DFT results

Calculations on GaAl₂Sb₃ [P6₃mc] with r2SCAN meta-GGA yield a theoretical band-gap energy of 0.76 eV.
With r2SCAN meta-GGA, we obtain for GeSi₅ [C222] (biaxially strained by +1.5% in the (001) plane) a hole effective mass mh* harmonically averaged over directions of 0.208 m₀, a strain-induced change in total energy of 4.927 meV atom⁻¹ and a mean biaxial stress (tension positive) of 2.563 GPa.
Calculations on Sr₂RhCoSi₂ [P4̄m2] (biaxially strained by +2.4% in the (001) plane) with r2SCAN meta-GGA yield a theoretical band-gap energy of 0.00 eV.
Calculations on GaAlBSb₃ [Cm] with HSE06 hybrid DFT yield a theoretical band-gap energy of 0.63 eV.
Calculations on SrCo₃V₄O₁₂ [Im3̄] with DFT (PBEsol) (remark: doubtful) yield a V/N of 9.5 Å³ per atom.
With WC, we obtain for AuCu3-type YSn₃ [Pm3̄m] a V/N of 25.1 Å³ per atom.
Calculations on C₅H₃At₂N [Fmm2] with r2SCAN+rVV10 yield a V/N of 16.4 Å³ per atom.
With vdW-DF3-opt2, we obtain for Li₃CdSc₈Ni₄ [I4/mmm] a mean density of states in a window of roughly ±0.4 eV centred on EF of 0.872 states/eV per atom.
Calculations on Mn₃Co₂PtNi₂ [Fmmm] with DFT-LDA (remark: doubtful: the run may have ended in a false, metastable or unconverged electronic or spin state) yield a net magnetization of 0.99 μB per atom.
Calculations on WSn2S4Se2 [C2/m] with rev-vdW-DF2 yield a mean density of states in a window of roughly ±0.2 eV centred on EF of 0.551 states/eV per atom.
Calculations on Ti₂MoWAg₆Al₆ [Fmmm] (uniaxial strain ∥ [010]: -2.4%) with r2SCAN meta-GGA yield a mean density of states in a window of roughly ±0.4 eV centred on EF of 0.667 states/eV per atom, a strain-induced change in total energy of 3.518 meV atom⁻¹ and a uniaxial stress σ (positive in tension) of -2.916 GPa.
Calculations on HgCd2S2Se [P3m1] (on the lattice of HgZn2S2Se) with HSE06 hybrid DFT yield a theoretical direct gap Eg,dir of 1.236 eV.
Calculations on CeAsSb [P4/nmm] with DFT-LDA (remark: doubtful) yield a mean density of states in a window of roughly ±0.2 eV centred on EF of 0.886 states/eV per atom.
With DFT (PBEsol), we obtain for Rh₂Co [C2/m] (uniaxial strain ∥ [010]: -1.5%) a mean density of states in a window of roughly ±0.2 eV centred on EF of 1.390 states/eV per atom, a spin polarisation of the electronic states near the Fermi level of 11.11 %, a largest local magnetic moment (spin contribution) of 1.851 Bohr magnetons, a strain-induced change in total energy of 3.484 meV atom⁻¹ and a uniaxial stress σ (positive in tension) of -5.863 GPa.
With PET-OMat-S (machine-learned potential), we obtain for FeTe₃ [P2₁/m] (remark: doubtful: it includes the strain energy of another functional's geometry) an E_f of 0.04 eV per atom.
Calculations on V₅Zn₂Al [I4/mmm] with DFT-LDA (remark: doubtful: it includes the strain energy of another functional's geometry) yield an E_f of -0.05 eV per atom.
Calculations on CaSbAsO₆ [P3̄1m] with r2SCAN meta-GGA yield an E_f of -2.02 eV per atom.
With optB88-vdW, we obtain for V2CoNiSi2 [P-4m2] (-0.5% biaxial strain in the (001) plane) (remark: doubtful) a net magnetization of 0.10 μB per atom.
Calculations on In₃PtAu₂ [P4/mmm] with DFT-LDA (remark: without LO-TO splitting) yield a highest phonon wavenumber at q = 0 (without LO–TO splitting) of 177 cm⁻¹.
With G0W0+BSE, we obtain for OII-HfO₂ a reflectance R at λ = 589 nm of 16.00 % and an optical constant n at 589 nm of 2.333. When HfO2 (phase not stated) is measured, the refractive index is 2.08 (at 600 nm, 298 K).
With r2SCAN meta-GGA, we obtain for ScTiAg₄ [P4/mmm] (keeping the ScTiCu₄ lattice) a net magnetization of 0.10 μB per atom.
With SCAN, we obtain for HfIrNiSi2 [Cccm] (on the lattice of HfCoNiSi2) a mean density of states in a window of roughly ±0.2 eV centred on EF of 0.333 states/eV per atom.
Calculations on LuN₂ [Fm3̄m] with DFT-LDA yield a V/N of 11.9 Å³ per atom.
With PET-MAD-S 1.6 (machine-learned potential), we obtain for Sn₆GeSi₅ [P3m1] an E_f of 0.15 eV per atom.
Calculations on AgSnTlS₃ [Cmcm] with MS-B86bl yield a theoretical band-gap energy of 0.72 eV.
With HSE06 hybrid DFT, we obtain for CuZnAlSe₃ [Cm] a theoretical direct gap Eg,dir of 1.772 eV.
Calculations on SrNiGa₆ [P4/mmm] with r2SCAN meta-GGA yield a bulk modulus B of 76 GPa.
Calculations on Zr3Al2 [P4/mbm] (at 10 GPa) with r2SCAN meta-GGA yield a mean density of states in a window of roughly ±0.2 eV centred on EF of 0.828 states/eV per atom.
With r2SCAN-L, we obtain for YV₂Ru₃ [P4/mmm] (under 12 GPa) (remark: doubtful: the average over energy may be far from the value at the Fermi level itself, and can even change the other way) a mean density of states in a window of roughly ±0.2 eV centred on EF of 0.863 states/eV per atom.
Calculations on Sc₃Cu₄ [I4/mmm] with DFT (PBEsol) yield a bulk modulus B of 92 GPa.
Calculations on TiPtRu₂ [P2₁/m] with HSE06 hybrid DFT yield a theoretical band-gap energy of 0.00 eV.
With r2SCAN meta-GGA, we obtain for CuInSnSe₄ [Imma] a density ρ of 6.003 g/cc, a ⟨dNN⟩ of 2.520 angstrom, a length of lattice vector a of 7.814 angstrom, a unit-cell edge length b of 7.852 angstrom, a cell parameter along the c axis of 11.05 angstrom and a mean Se-site bond distance (CN = 4) of 2.667 angstrom. Experimentally, CuInSnSe4 (tetragonal) has a density of 5.58 g/cm³ (calculated from X-ray cell).